First-principles data

- rhombohedral Li12Ca2La2Te3 (#166): DFT (r2SCAN) E_f -0.54 eV per atom
- tetragonal B5As4P (#119): hybrid DFT (HSE06) E_f -0.17 eV per atom
- rhombohedral Ge2Se3 (#166): vdW-DF-cx E_f -0.22 eV per atom
- Ga2SnGeO7 (P-1): hybrid DFT (HSE06) E_f -1.76 eV per atom
- tetragonal NiIrBe3 (#107): DFT (r2SCAN) E_f -0.47 eV per atom
- trigonal V2Mn3Fe4AlSi2 (#164): DFT (r2SCAN) E_f -0.27 eV per atom
- tetragonal Si5Se6S4 (#82): DFT (r2SCAN) E_f -0.59 eV per atom
- orthorhombic Y3Se4 (#65): DFT (r2SCAN) E_f -2.17 eV per atom
- hexagonal Ga2PSe (#194): r2SCAN+rVV10 E_f -0.56 eV per atom
- monoclinic AgIn(SeO4)2 (#12): DFT (r2SCAN) E_f -0.88 eV per atom
- Na2Cd3Si3O10 (C2/c): DFT (r2SCAN) E_f -2.33 eV per atom
- hexagonal GaTaN2 (#194): hybrid DFT (HSE06) E_f -0.64 eV per atom
- tetragonal RbNbO3 (#99): DFT (r2SCAN) E_f -2.71 eV per atom
- tetragonal PbLa2Te4 (#122): optB86b-vdW E_f -1.26 eV per atom
- orthorhombic AlTeF (#61): r2SCAN+rVV10 E_f -1.81 eV per atom
- cubic HfNbRe2 (#225): r2SCAN+rVV10 E_f -0.37 eV per atom